{"formula": "hexagonal HfMoN₂", "sg": "P-6m2", "xc": "DFT (PBEsol)", "density of states within about 0.4 eV of the Fermi energy [states/eV per atom]": 0.293}
{"formula": "orthorhombic TiTaMo₄", "sg": "Amm2", "xc": "DFT (r2SCAN)", "density of states within about 0.4 eV of the Fermi energy [states/eV per atom]": 0.686}